DFT results

At the r²SCAN level, the hafnium silicide HfSi (Fm-3m, No. 225) shows a mean density of states in a window of roughly ±0.2 eV centred on E<sub>F</sub> of 0.240 states/eV per atom, a ⟨v<sub>F</sub>⟩ of 4.855 10⁵ m/s, a G<sub>Hill</sub> of 52.03 GPa, an E<sub>Hill</sub> of 137.0 GPa, a C<sub>11</sub> of 283.2 GPa and a C<sub>12</sub> of 45.16 GPa.